27H-CSi [P3m1, no. 156], +0.5% biaxial strain in the (0001) plane
functional: r2SCAN
strain energy per atom: 0.993 meV per atom
average in-plane stress (σ_xx + σ_yy)/2 (tensile > 0): 3.054 GPa